Simulation summary

When *CH3CH2OH → *CH2CH2OH + *H on CH2CHCH2*-precovered Rh(111), 3.0 CH2CHCH2* nm⁻² (A = 1.01 nm²) is calculated with harmonic transition-state theory on optB88-vdW//rev-vdW-DF2 (remark: the same calculation in rev-vdW-DF2 missed its lab check on clean surfaces' barriers), the 200 °C forward rate constant, log10(k/s⁻¹) is 1.9, the 300 °C forward rate constant, log10(k/s⁻¹) is 3.6, the 400 °C forward rate constant, log10(k/s⁻¹) is 4.7 and the log10 of the site-normalized backward rate constant in s⁻¹ at unit coverages, 300 °C is 6.8.